Task: estimate the GGA-PBEsol result for the (11-20) facet of Rb-K-Bi compound RbK2Bi (No. 187) (6.2-Å-thick slab).
Answer: conduction band minimum below the vacuum level 2.00 eV

Task: estimate the r²SCAN result for Fe at the Ga position (site 3 of 8) in Ga8N3P3Sb2 (No. 8) (x_Fe = 6.25%).
Answer: electronic DOS in a window of about ±0.4 eV centered on the Fermi energy 0.094 states/eV per atom, spin polarisation in the vicinity of the Fermi level -12.31 %, net magnetic moment of the simulation cell (spin only) 3.93 μ_B and maximum local spin moment 3.231 μ_B

Q: What does GGA-PBEsol give for Ru2NiCuAl4 (I4mm)?
A: The bulk modulus B_0 is 184 GPa.

Task: estimate the SOGGA result for a (110) film of Ga2PAs (about 10 Å thick).
Answer: conduction band minimum below the vacuum level 4.18 eV

Task: estimate the HSE result for a (110) thin film of Ti-Pt-Al compound TiPt2Al (~8 Å thick).
Answer: electronic DOS in a window of about ±0.2 eV centered on the Fermi energy 0.446 states/eV per atom

Experimentally, WS2 (P63/mmc) has a band gap of 1.4 eV (indirect, bulk).
Q: What does LDA give for tungstenite (WS2) (No. 194)?
A: The computed maximum gap around the Fermi energy is 0.993 eV and the computed HOMO-LUMO energy gap ΔE_HL is 0.993 eV.

Q: What does DD-r2SCANH give for CaMgNbN3 (calcium magnesium niobium nitride) (No. 5)?
A: The computed E_g is 2.47 eV.

Q: What does GGA-PBEsol give for the (001) facet of Pd-Au-Cu compound Pd3AuCu (No. 15) (6.7-Å-thick slab)?
A: The work function Φ is 5.33 eV.

Task: estimate the PBEsol+DMFT result for the (0001) surface of Fe2Co3 (R-3m) (10.1 Å film) (remark: not the ground state).
Answer: max. long-lived d moment (PM state) 1.878 μ_B, maximum equal-time d-shell moment 2.450 μ_B and effective mass enhancement 2.931

Task: estimate the GGA-PBEsol result for Mg4Pd9AuP4 (magnesium palladium gold phosphide) (No. 8) (closely spaced dopants) (remark: doubtful).
Answer: energy of the pair relative to the two isolated defects 0.753 eV

Q: What does r2SCAN+D4 give for a neutral H vacancy defect (site 3 of 4) in AgCN4H4 (No. 2) (40-atom supercell) (remark: doubtful: differences from other cells or methods may come from unequal k-meshes, smearings or other settings)?
A: The maximum local spin moment is 0.203 μ_B.

Q: What does rVV10 give for a neutral S vacancy defect (site 1 of 4) in TaSn3S8 (tantalum tin sulfide) (No. 164) (36-atom supercell)?
A: The electronic DOS in a window of about ±0.4 eV centered on the Fermi energy is 0.217 states/eV per atom.